Hf₄GeSi (No. 97) / PBEsol / V/N 18 Å3/atom